DFT results

PBE0-D3(BJ) predicts that gaseous CH2CCCCH2 has a static dipole moment of 0.00 D, an orbital energy of the HOMO, ε$_{HOMO}$ of -6.99 eV, a theoretical HOMO-LUMO gap of 5.58 eV, an E$_{ZPE}$ of 170.2 kJ/mol and a standard molar entropy at 298 K of 290 J/(mol K).
ωB97M-V without VV10//ωB97X-D3(BJ) predicts that gaseous Sb(NH2)3 (name: triamidoantimony) has a permanent dipole moment (PDM) of 0.87 D.